First-principles data

At the HSE06 on r²SCAN geometries level, an O atom (bonded to 2 In and 2 Ga; 3.70 Å from the defect) at interstitial H (charge -1; as H on metal; nearest metals Ga at 1.5 Å, In at 3.0 Å, Ga at 3.2 Å, Ga at 3.4 Å and Ga at 3.5 Å) in reduced-density amorphous InGaZnO4 (ρ = 4.75 g cm⁻³) (remark: such values missed their lab check; a learned potential made the glass; usually not the lowest form at this charge; the sign means little, as η is near 1) shows a ¹⁷O quadrupole coupling C_Q (eQV_zz/h) of 2.20 MHz.